the reaction NH2* + O* → NH* + OH* on Sc/Si-terminated ScSi(010) (axes c < a < b) was studied in harmonic transition-state theory on rev-vdW-DF2 (remark: this method missed its lab check on barriers), where its log10 of the forward rate constant in s⁻¹ at 200 °C, per site at unit coverages equals 2.1, its log10 of the forward rate constant in s⁻¹ at 300 °C, per site at unit coverages equals 4.0, its log10 of the forward rate constant in s⁻¹ at 400 °C, per site at unit coverages equals 5.3 and its lg(k_rev/s⁻¹) at 300 °C, site-normalised, unit coverages equals 9.9.